Computed values

| compound | system | functional | remark | log10 of the reaction rate per free site in s⁻¹ from the gas at 1 Torr and 100 °C | log10 of the reaction rate per free site in s⁻¹ from the gas at 1 Torr and 200 °C | log10 of the reaction rate per free site in s⁻¹ from the gas at 1 Torr and 300 °C | log10 of the reaction rate per free site in s⁻¹ from the gas at 1 Torr and 400 °C | common logarithm of the rate constant in s⁻¹ for the adsorbed reactant to cross the barrier at 100 °C | common logarithm of the rate constant in s⁻¹ for the adsorbed reactant to cross the barrier at 200 °C |
|---|---|---|---|---|---|---|---|---|---|
| hydroxylated α-cristobalite SiO₂(101) with 4.9 single silanols per nm² | reaction O-Cr(acac)2* + H2O → O-Cr(OH)(acac)* + Hacac (co-reactant's ligand exchange; following O-H* + Cr(acac)3 → O-Cr(acac)2* + Hacac; the grafted Cr is bonded to one O and one OH of the surface), lateral cell area of 1.63 nm² | transition-state theory on r2SCAN+rVV10 | this method missed its lab check on barriers; a lower path may exist; the products lie above the transition state; the saddle may be that of another motion | -2.6 | -1.7 | -1.2 | -0.7 | -2.4 | 0.8 |
| Ge(100)-(2×1), with one OH and one H on each dimer, and every OH on the same side of the row | reaction O-H* + SiH2Cl2 → O-SiH2Cl* + HCl (first ligand exchange), 1.28 nm² cell | transition-state theory on rev-vdW-DF2//r2SCAN+rVV10 | r2SCAN+rVV10 missed its lab check on barriers | 3.2 | 2.6 | 2.3 | 2.1 | 9.4 | 10.1 |